{"formula": "substitutional S on the Si site at the C49-TiSi2(010)/Si(001) interface", "case": "1.69×10¹⁴ cm⁻²", "xc": "hybrid DFT (HSE06)", "remark": "a nearly equal site gives another shift; an idealized interface; the same calculation in r2SCAN failed its lab check", "barrier height for electrons (ΦB,n) [eV]": 0.50, "hole Schottky barrier height [eV]": 0.65}